Calculated properties

Crystal  System  Theory  Remark  C 1s core-level binding energy (CLBE, from the surface's pre-adsorption vacuum level, aligned to one measured peak) [eV]
α-cristobalite SiO2 (101) with silanol number α_OH = 4.9 nm⁻² (single silanols)  C atom (in C12H31GaN3; bonded to 2 H, N and C; C-N 1.47 Å, C-C 1.52 Å; one of 4 alike) of reacted Ga(NEt2)3 (turned into C12H31GaN3 (with H from the slab, on O)), surface concentration Γ = 0.61 nm⁻²  r2SCAN ΔSCF on r2SCAN+rVV10 geometries  its lab check passed, but had no case like this; other products may be lower  291.06
(001) facet of monoclinic-phase HfO2, fluorinated to 7.6 bridging F per nm²  C atom (in C5HF6O2; bonded to O and 2 C; one of 2 alike) of reacted hexafluoroacetylacetone (enol) (split into C5HF6O2 (on Hf) and H (on O)), surface concentration Γ = 0.95 nm⁻²  HSE06 ΔSCF on r2SCAN+rVV10 geometries  its lab check passed, but had no case like this; one of several forms of this termination; the surface is metastable, as it has a lower form; other products may be lower; less sure, as electrons probably drifted into a level that the hole pulls down  293.56